Calculated properties

## reaction AlH2(iPr-amd)* → AlH2* + iPr-amd* on Al/Ni-terminated NiAl(110), iPr-amd: N,N'-diisopropylacetamidinate
harmonic transition-state theory on RPBE//rev-vdW-DF2 results
remark: a much lower path may exist; further bonds break past the saddle
log10 of the forward rate coefficient in s⁻¹ at 200 °C: -23.9
log10 of the forward rate coefficient in s⁻¹ at 300 °C: -17.6
log10 of the forward rate coefficient in s⁻¹ at 400 °C: -13.1
lg(k_rev/s⁻¹) at 300 °C, site-normalised, unit coverages: -3.8
common logarithm of the reaction probability per molecule striking the surface from the gas at 300 °C: -26.7

## breakdown of CHCHO already adsorbed on ruthenium (10-11) into HCO* and CH*
harmonic transition-state theory on r²SCAN+rVV10//rev-vdW-DF2 results
remark: the same calculation in rev-vdW-DF2 missed its lab check on barriers
log10 of the forward rate coefficient in s⁻¹ at 200 °C: 6.6
log10 of the forward rate coefficient in s⁻¹ at 300 °C: 7.8
log10 of the forward rate coefficient in s⁻¹ at 400 °C: 8.7
lg(k_rev/s⁻¹) at 300 °C, site-normalised, unit coverages: -1.6

## CH3CCHC(CH2)O(ads) → CH3CCHCCH2(ads) + O(ads) on CoSi(100) with mixed Co/Si termination
harmonic transition-state theory on optB88-vdW//rev-vdW-DF2 results
remark: the same calculation in rev-vdW-DF2 missed its lab check on barriers
log10 of the forward rate coefficient in s⁻¹ at 200 °C: 3.2
log10 of the forward rate coefficient in s⁻¹ at 300 °C: 4.9
log10 of the forward rate coefficient in s⁻¹ at 400 °C: 6.0
lg(k_rev/s⁻¹) at 300 °C, site-normalised, unit coverages: 1.1

## cyclo[CH(O)CHCHCHCH]* → C5H5* + O* on the W(110) surface
harmonic transition-state theory on RPBE//rev-vdW-DF2 results
log10 of the forward rate coefficient in s⁻¹ at 200 °C: 10.8
log10 of the forward rate coefficient in s⁻¹ at 300 °C: 11.3
log10 of the forward rate coefficient in s⁻¹ at 400 °C: 11.7
lg(k_rev/s⁻¹) at 300 °C, site-normalised, unit coverages: -3.0